DFT results

transition-state theory on PBEsol with r²SCAN+rVV10's prefactor gives Cu/Cu(111), single adatom at a B-type step with alternating Cu and Ta edge atoms (remark: the same calculation in r2SCAN+rVV10 missed its lab check on barriers; the adatom is metastable, as it's lower once it enters or rearranges the surface; the added element's arrangement is assumed; only a scale, as the barrier is under 3 kT) a rate constant k(25 °C) per path for terrace hops of 3.6e+11 s⁻¹, a rate constant k(100 °C) per path for terrace hops of 5.1e+11 s⁻¹, a rate constant k(250 °C) per path for terrace hops of 7.7e+11 s⁻¹ and a rate constant k(400 °C) per path for terrace hops of 9.6e+11 s⁻¹.
transition-state theory on r²SCAN+rVV10 predicts that a single Ir adatom at an A-type step on Ir(111) with Ti in every other edge site (remark: this method missed its lab check on barriers; the added element's arrangement is assumed) has a rate constant k(25 °C) per path for terrace hops of 36000 s⁻¹, a rate constant k(100 °C) per path for terrace hops of 1.4e+06 s⁻¹, a rate constant k(250 °C) per path for terrace hops of 8.4e+07 s⁻¹ and a rate constant k(400 °C) per path for terrace hops of 8.3e+08 s⁻¹.
transition-state theory on PBEsol predicts that an isolated rhodium adatom at an A step on Rh(111) (remark: the same calculation in r2SCAN+rVV10 missed its lab check on barriers) has a rate constant k(25 °C) per path for terrace hops of 3.1e+09 s⁻¹, a rate constant k(100 °C) per path for terrace hops of 1.2e+10 s⁻¹ and a rate constant k(250 °C) per path for terrace hops of 5.3e+10 s⁻¹.